| crystal | symmetry | case | theory | remark | result |
|---|---|---|---|---|---|
| 4H-silicon carbide | - | Ta_i, net spin 0 μB at charge +3 and 1 μB at charge +2 | HISS | such values missed their lab check | emission width at 0 K (electron capture at charge +3) 0.36 eV; emission width at 0 K (hole capture at charge +2) 0.33 eV |
| m-HfO2 | - | Tc substituting for Hf, M_tot = 0 μ_B at q = -3, M_tot = 1 μ_B at q = -4, metastable state at q = -3 | HISS | one charge is never the lowest (negative U); a lower electronic state was found; such values missed their lab check | emission width at 0 K (electron capture at charge -3) 0.50 eV |
| beta-silicon nitride | P63/m | O_N, on the N site with 3 Si neighbours at a mean 1.74 Å, net spin 1 μB at charge -2 and 0 μB at charge -3, in a metastable form at charge -3 | DD-r2SCAN | it has rearranged away from the named sites; one charge is never the lowest (negative U); such values missed their lab check | emission width at 0 K (hole capture at charge -3) 0.65 eV |
| wurtzite gallium nitride | - | Rh_i, net spin 1 μB at charge 0 and 0 μB at charge -1, in a metastable form at charge 0 | r2SCAN meta-GGA | such values missed their lab check | emission width at 0 K (hole capture at charge -1) 0.40 eV |